Computed values

- NbHSe$_{2}$ (R3m): r²SCAN+rVV10 CBM effective mass 0.66 m_e
- CuMgScS$_{3}$ (P2$_{1}$/m): r2SCAN meta-GGA CBM effective mass 0.59 m_e
- C$_{7}$H$_{6}$O$_{4}$S (P2$_{1}$/c): r²SCAN+rVV10 CBM effective mass 5.30 m_e
- Li$_{2}$BeTiO$_{4}$ (I$\bar{4}$): r2SCAN meta-GGA CBM effective mass 19.00 m_e
- RbTl2MnCl5 (I4/mcm): r²SCAN+U+rVV10 CBM effective mass 0.85 m_e
- UZr2S6 (P-31m): r²SCAN+rVV10 CBM effective mass 8.60 m_e
- MgBrCl (P2$_{1}$/m): r²SCAN+rVV10 CBM effective mass 0.34 m_e
- Li$_{3}$Sr$_{2}$PaSe$_{6}$ (C2/m): r²SCAN+rVV10 CBM effective mass 49.00 m_e
- RbPbRhF$_{6}$ (Imma): r2SCAN meta-GGA CBM effective mass 2.40 m_e
- CsInHfF$_{6}$ (P312): r2SCAN meta-GGA CBM effective mass 1.30 m_e
- BaLuF$_{5}$ (C2/c): r2SCAN meta-GGA CBM effective mass 0.59 m_e
- C$_{12}$H$_{12}$Cl$_{4}$N$_{2}$Pd (P$\bar{1}$): r²SCAN+rVV10 CBM effective mass 1.10 m_e